DFT results

1. trigonal niobium subcarbide (P-3m1): r²SCAN ρλ along the c-axis 22.83 10⁻¹⁶ Ω m²
2. tetragonal TiMoAu (P4/nmm), lattice fixed to that of TiNbAu: r²SCAN ρλ along the c-axis 18.54 10⁻¹⁶ Ω m²
3. tetragonal Ta$_3$W$_2$Ti (P4/mmm): r²SCAN ρλ along the c-axis 17.11 10⁻¹⁶ Ω m²
4. Sr4CuAu (P4/mmm): r²SCAN (remark: doubtful) ρλ along the c-axis 16.92 10⁻¹⁶ Ω m²
5. tetragonal SrCaRh$_2$Ge$_2$ (P4mm): r²SCAN ρλ along the c-axis 16.54 10⁻¹⁶ Ω m²
6. tetragonal WNb$_2$Mo$_3$ (P4/mmm): r²SCAN ρλ along the c-axis 9.172 10⁻¹⁶ Ω m²
7. tetragonal BaRu$_2$BP (I4mm): r²SCAN ρλ along the c-axis 59.38 10⁻¹⁶ Ω m²
8. BaPdGa (P4/nmm): GGA-PBEsol ρλ along the c-axis 25.47 10⁻¹⁶ Ω m²
9. tetragonal CaAuAl (P4/nmm): r²SCAN ρλ along the c-axis 41.82 10⁻¹⁶ Ω m²
10. tetragonal PtPdNi$_2$Si$_2$ (P4mm), uniaxial strain ε = -0.8% along [001]: GGA-PBEsol ρλ along the c-axis 34.08 10⁻¹⁶ Ω m², strain energy 0.649 meV/atom, uniaxial stress (tension positive) -2.167 GPa
11. tetragonal CaZr$_2$Ag$_2$ (I4/mmm), lattice fixed to that of CaZr$_2$Pt$_2$: GGA-PBEsol ρλ along the c-axis 9.790 10⁻¹⁶ Ω m²
12. tetragonal CaAgGaAl$_2$ (I4mm): r²SCAN ρλ along the c-axis 14.74 10⁻¹⁶ Ω m²
13. Au2Ag2Al (I4/mmm), on the lattice of Pd2Ag2Al: r²SCAN ρλ along the c-axis 11.92 10⁻¹⁶ Ω m²
14. trigonal SrYAu$_2$Zn$_2$ (P-3m1): GGA-PBEsol ρλ along the c-axis 33.02 10⁻¹⁶ Ω m²
15. tetragonal BaAuIn$_2$Ge (I4mm), lattice fixed to that of BaAuAl$_2$Ge: GGA-PBEsol ρλ along the c-axis 42.13 10⁻¹⁶ Ω m²
16. tetragonal TiCd$_2$ (P4/nmm), lattice fixed to that of TiAg$_2$: GGA-PBEsol ρλ along the c-axis 13.20 10⁻¹⁶ Ω m²